First-principles data

orthorhombic Al6Cu2Pt (Immm, #71)
functional: r2SCAN meta-GGA
mean Bader basin volume V_Bader of Pt: 38.0 Å3
mean Bader basin volume V_Bader of Cu: 28.1 Å3
mean Bader basin volume V_Bader of Al: 8.7 Å3

K4ScNp3Se8 (R-3m)
functional: r²SCAN+rVV10
mean Bader basin volume V_Bader of K: 21.4 Å3
mean Bader basin volume V_Bader of Sc: 11.5 Å3
mean Bader basin volume V_Bader of Np: 22.2 Å3
mean Bader basin volume V_Bader of Se: 37.9 Å3

orthorhombic As2NbRh (Pnma, #62)
functional: r2SCAN meta-GGA
mean Bader basin volume V_Bader of Nb: 13.7 Å3
mean Bader basin volume V_Bader of Rh: 16.1 Å3
mean Bader basin volume V_Bader of As: 17.7 Å3

tetragonal GaPt6Zn (P4/mmm, #123)
functional: r2SCAN meta-GGA
mean Bader basin volume V_Bader of Pt: 16.5 Å3
mean Bader basin volume V_Bader of Zn: 9.7 Å3
mean Bader basin volume V_Bader of Ga: 10.2 Å3

Co3PtAl4 (P4/mmm)
functional: r2SCAN meta-GGA
mean Bader basin volume V_Bader of Pt: 22.4 Å3
mean Bader basin volume V_Bader of Co: 18.1 Å3
mean Bader basin volume V_Bader of Al: 5.2 Å3

cubic ordered MgIn0.5Ga0.5 (Fm-3m, #225)
functional: r2SCAN meta-GGA
mean Bader basin volume V_Bader of Mg: 7.2 Å3
mean Bader basin volume V_Bader of In: 37.8 Å3
mean Bader basin volume V_Bader of Ga: 31.3 Å3

cubic CuGaNi2 (Fm-3m, #225)
functional: r2SCAN meta-GGA
mean Bader basin volume V_Bader of Ni: 11.5 Å3
mean Bader basin volume V_Bader of Cu: 10.8 Å3
mean Bader basin volume V_Bader of Ga: 11.5 Å3

orthorhombic Bi2MnO8Sb (Cmmm, #65)
functional: r²SCAN+U
mean Bader basin volume V_Bader of Bi: 14.6 Å3
mean Bader basin volume V_Bader of Mn: 9.1 Å3
mean Bader basin volume V_Bader of Sb: 9.4 Å3
mean Bader basin volume V_Bader of O: 13.7 Å3

orthorhombic CoPt2 (Pnma, #62)
functional: r2SCAN meta-GGA
mean Bader basin volume V_Bader of Co: 9.9 Å3
mean Bader basin volume V_Bader of Pt: 16.2 Å3

orthorhombic MgTi (Cmme, #67)
functional: r2SCAN meta-GGA
mean Bader basin volume V_Bader of Mg: 13.2 Å3
mean Bader basin volume V_Bader of Ti: 24.8 Å3

hexagonal Ac3AgS7Si (P63, #173)
functional: r2SCAN meta-GGA
mean Bader basin volume V_Bader of Ag: 18.5 Å3
mean Bader basin volume V_Bader of Ac: 24.3 Å3
mean Bader basin volume V_Bader of Si: 5.5 Å3
mean Bader basin volume V_Bader of S: 29.0 Å3

tetragonal Co3Mn4Ni (P4/mmm, #123)
functional: r2SCAN meta-GGA
mean Bader basin volume V_Bader of Mn: 10.7 Å3
mean Bader basin volume V_Bader of Co: 12.6 Å3
mean Bader basin volume V_Bader of Ni: 13.3 Å3

monoclinic C12H19N3O4 (Pc, #7)
functional: r²SCAN+rVV10
mean Bader basin volume V_Bader of C: 9.1 Å3
mean Bader basin volume V_Bader of H: 5.6 Å3
mean Bader basin volume V_Bader of O: 17.0 Å3
mean Bader basin volume V_Bader of N: 11.7 Å3

orthorhombic CrIrRh2 (Amm2, #38)
functional: r2SCAN meta-GGA
mean Bader basin volume V_Bader of Cr: 9.2 Å3
mean Bader basin volume V_Bader of Rh: 14.4 Å3
mean Bader basin volume V_Bader of Ir: 16.3 Å3

Hf3Au2Zn4 (C2/m)
functional: r2SCAN meta-GGA
mean Bader basin volume V_Bader of Hf: 14.9 Å3
mean Bader basin volume V_Bader of Au: 23.7 Å3
mean Bader basin volume V_Bader of Zn: 15.4 Å3

triclinic Cl8H2TlU (P-1, #2)
functional: r²SCAN+rVV10
mean Bader basin volume V_Bader of Tl: 33.3 Å3
mean Bader basin volume V_Bader of U: 17.2 Å3
mean Bader basin volume V_Bader of H: 4.1 Å3
mean Bader basin volume V_Bader of Cl: 32.4 Å3

monoclinic CuNbTe2 (P21/m, #11)
functional: r2SCAN meta-GGA
mean Bader basin volume V_Bader of Cu: 14.4 Å3
mean Bader basin volume V_Bader of Nb: 16.3 Å3
mean Bader basin volume V_Bader of Te: 30.0 Å3

NaAgSnI4 (Imma)
functional: r²SCAN+rVV10
mean Bader basin volume V_Bader of Na: 9.9 Å3
mean Bader basin volume V_Bader of Ag: 25.7 Å3
mean Bader basin volume V_Bader of Sn: 25.4 Å3
mean Bader basin volume V_Bader of I: 49.9 Å3

Ca3Ni3Cu (Cmcm)
functional: r2SCAN meta-GGA
mean Bader basin volume V_Bader of Ca: 14.8 Å3
mean Bader basin volume V_Bader of Ni: 22.9 Å3
mean Bader basin volume V_Bader of Cu: 21.1 Å3

monoclinic Ac2N6PaPu (P21/c, #14)
functional: r2SCAN meta-GGA
mean Bader basin volume V_Bader of Ac: 22.0 Å3
mean Bader basin volume V_Bader of Pa: 15.8 Å3
mean Bader basin volume V_Bader of Pu: 13.7 Å3
mean Bader basin volume V_Bader of N: 14.2 Å3

hexagonal anhydrous calcium sulfate (CaSO4) (P6222, #180)
functional: r2SCAN meta-GGA
mean Bader basin volume V_Bader of Ca: 12.0 Å3
mean Bader basin volume V_Bader of S: 3.4 Å3
mean Bader basin volume V_Bader of O: 15.9 Å3

rhombohedral As3La8STe4 (R-3m, #166)
functional: r²SCAN+rVV10
mean Bader basin volume V_Bader of La: 23.9 Å3
mean Bader basin volume V_Bader of As: 35.2 Å3
mean Bader basin volume V_Bader of Te: 42.2 Å3
mean Bader basin volume V_Bader of S: 30.3 Å3

CaNbVO6 (P-31c)
functional: r2SCAN meta-GGA
mean Bader basin volume V_Bader of Ca: 12.3 Å3
mean Bader basin volume V_Bader of Nb: 8.9 Å3
mean Bader basin volume V_Bader of V: 6.1 Å3
mean Bader basin volume V_Bader of O: 14.2 Å3

monoclinic Bi2C4O6 (C2/m, #12)
functional: r²SCAN+rVV10
mean Bader basin volume V_Bader of Bi: 19.8 Å3
mean Bader basin volume V_Bader of C: 7.5 Å3
mean Bader basin volume V_Bader of O: 15.4 Å3

trigonal C3Ge2N3V8 (P-3m1, #164)
functional: r2SCAN meta-GGA
mean Bader basin volume V_Bader of V: 8.4 Å3
mean Bader basin volume V_Bader of Ge: 18.6 Å3
mean Bader basin volume V_Bader of C: 10.6 Å3
mean Bader basin volume V_Bader of N: 10.3 Å3

orthorhombic CuGa2Hf (Cmcm, #63)
functional: r2SCAN meta-GGA
mean Bader basin volume V_Bader of Hf: 15.1 Å3
mean Bader basin volume V_Bader of Cu: 14.4 Å3
mean Bader basin volume V_Bader of Ga: 16.5 Å3

CsAgTc2O8 (C2/m)
functional: r2SCAN meta-GGA
mean Bader basin volume V_Bader of Cs: 35.4 Å3
mean Bader basin volume V_Bader of Ag: 18.5 Å3
mean Bader basin volume V_Bader of Tc: 10.9 Å3
mean Bader basin volume V_Bader of O: 16.9 Å3

orthorhombic Pd2Tl (Pnma, #62)
functional: r2SCAN meta-GGA
mean Bader basin volume V_Bader of Pd: 17.0 Å3
mean Bader basin volume V_Bader of Tl: 18.1 Å3

monoclinic Ga4InSn2 (C2/c, #15)
functional: r2SCAN meta-GGA
mean Bader basin volume V_Bader of In: 25.5 Å3
mean Bader basin volume V_Bader of Ga: 21.3 Å3
mean Bader basin volume V_Bader of Sn: 27.6 Å3

hexagonal chromium gallium carbide (Cr2GaC) (P63/mmc, #194)
functional: r2SCAN meta-GGA
mean Bader basin volume V_Bader of Cr: 9.8 Å3
mean Bader basin volume V_Bader of Ga: 17.8 Å3
mean Bader basin volume V_Bader of C: 10.1 Å3

ZrPd6Si4 (P-6m2)
functional: r2SCAN meta-GGA
mean Bader basin volume V_Bader of Zr: 14.8 Å3
mean Bader basin volume V_Bader of Pd: 16.7 Å3
mean Bader basin volume V_Bader of Si: 12.2 Å3

Tl2InPaS4 (P2/m)
functional: r²SCAN+rVV10
mean Bader basin volume V_Bader of Tl: 31.1 Å3
mean Bader basin volume V_Bader of In: 25.6 Å3
mean Bader basin volume V_Bader of Pa: 19.4 Å3
mean Bader basin volume V_Bader of S: 28.2 Å3